Al₅N₂P₃ (space group Imm2, #44)
functional: GGA-PBEsol
average volume per atom: 15.6 Å³ per atom

theta-tantalum nitride, +2.4% equibiaxial strain in (0001), other strain components zero
functional: GGA-PBE
Fermi-level density of states: 0.037 states/eV per atom
E_strain: 31.53 meV per atom
⟨σ∥⟩ (tension positive): 18.05 GPa

NaCl-type lanthanum bismuthide
functional: RPBE
remark: without LO-TO splitting
ω_max(Γ): 97 cm^-1

SrCaHf2O6 (space group P4/mmm)
functional: GGA-PBE
remark: doubtful: it includes the strain energy of another functional's geometry
enthalpy of formation: -3.37 eV atom⁻¹

CdZn₂O₃ (space group Cm, #8), biaxial ε∥ = +2.4%, (001) plane
functional: GGA-PBEsol
longest O bond length in the first coordination shell: 2.192 Å
strain perpendicular to the (001) plane: -2.253 %

Sc2ZrAs2Se2 (space group Pmmm), +1.5% biaxial strain in the (010) plane
functional: PET-OMat-S (machine-learned potential)
average volume per atom: 23.4 Å³ per atom

MnCoPb (space group F4̄3m, #216)
functional: GGA-PBEsol
average volume per atom: 18.1 Å³ per atom

Ba2LaCu3O7 (space group Pmmm), -3% biaxial strain in the (001) plane
functional: r²SCAN
unit-cell parameter a: 3.764 Å
b-axis lattice constant: 3.808 Å
lattice constant c: 12.06 Å
ρ: 6.876 g/cm³
mean distance to the closest neighbouring atom: 2.065 Å
smallest first-neighbour distance of barium: 2.692 Å
experiment: Ba2LaCu3O7 (La-123 structure, Pmmm): a = 3.923, c = 11.782 Å (X-ray diffraction, on the paper's own axes)

Sn4Ge3C (space group P-43m)
functional: PET-OMAD-S (machine-learned potential)
enthalpy of formation: 0.33 eV atom⁻¹

LiBeAs (space group P4/nmm)
functional: MS2
theoretical smallest valence-to-conduction band gap at the same k-point: 1.576 eV

WSSe (space group R3m, #160), biaxial ε∥ = +0.75%, (0001) plane
functional: SevenNet-l3i5+D3(BJ) (machine-learned potential)
average volume per atom: 18.4 Å³ per atom

MgCuO₂ (space group P4/mmm, #123)
functional: PBE+D3(BJ)
density of states within about 0.2 eV of the Fermi energy: 0.178 states/eV per atom
⟨vF⟩: 6.403 10⁵ m/s

MgAlCH (space group P4/mmm), -1.5% uniaxial strain along [110]
functional: PBE+D3
average volume per atom: 9.8 Å³ per atom

KCr₃O₈ (space group C2/m, #12), ε_[001] = +1%, uniaxial
functional: GGA-PBE
average electron effective mass: 1.12 mₑ

Al2PSb (space group P3m1), on the lattice of Al2AsSb
functional: GGA-PBE
remark: without LO-TO splitting
ω_max(Γ): 372 cm^-1

HfZr₅N₆ (space group C2/m, #12), applied [010]–[001] shear of +1.5%
functional: GGA-PBEsol
mean distance to the closest neighbouring atom: 2.250 Å
smallest first-neighbour distance of zirconium: 2.260 Å
longest Zr bond length in the first coordination shell: 2.316 Å